DFT results

MgAl2Te4 (space group I422, No. 97); DFT (PBEsol); calculated Eg 0.00 eV
CsCaLaCl6 (space group P312, No. 149), on the lattice of CsCaLaBr6; DFT (PBEsol); frequency of the lowest Γ-point optical mode (negative values denote imaginary frequencies) 22.04 cm^-1; orientationally averaged electronic relative permittivity εr,∞ 2.332; orientationally averaged refractive index in the long-wavelength limit 1.527; double refraction (ne − no) -0.082